DFT results

[r²SCAN] La3FeInS7 [P63]: mean phonon frequency (La) = 102 cm-1, mean phonon frequency (Fe) = 125 cm-1, mean phonon frequency (In) = 131 cm-1, mean phonon frequency (S) = 221 cm-1